Computed values

* reduced-density amorphous InGaZnO<sub>4</sub> (ρ = 5.24 g cm⁻³), O atom (neighbours Ga at 1.81 Å (which has 3 O), In at 2.15 Å (5 O), In at 2.18 Å (5 O); 2.79 Å from the defect) at an O vacancy (charge +1; the missing O was bonded to 2 Ga and 2 Zn; nearest metals Ga at 1.7 Å, Ga at 1.9 Å, Zn at 2.5 Å, Zn at 3.3 Å and Zn at 3.7 Å): LAK on r²SCAN geometries (remark: not checked against measurements; a learned potential made the glass; this form is never the stable one in HSE06) isotropic component of the ¹⁷O hyperfine tensor -50.0 MHz, ¹⁷O hyperfine principal value (smallest in magnitude) -38.9 MHz, principal ¹⁷O hyperfine coupling constant of intermediate magnitude -39.3 MHz, largest-magnitude ¹⁷O A-tensor principal component -71.9 MHz